crystal  system  method  remark  reaction energy of filling the O vacancy (negative if favourable) (from ½Cl2, charge 0 when empty and +1 when filled, Fermi level at the conduction band minimum) [eV]  reaction energy of filling the O vacancy (negative if favourable) (from ½Cl2, charge +2 when empty and +1 when filled, Fermi level at the conduction band minimum) [eV]
Cl_O defect in amorphous InGaZnO4  first shell of the O site before the defect is introduced: Ga at 1.82 Å, Zn at 2.01 Å, In at 2.11 Å  HISS  a learned potential made the glass; not checked against measurements; one site in one model  -1.50  -2.46